{"formula": "hexagonal Y3PtAl3Ge2", "sg": "P-62m", "xc": "DFT (LDA)", "density of states within about 0.2 eV of the Fermi energy [states/eV per atom]": 0.440}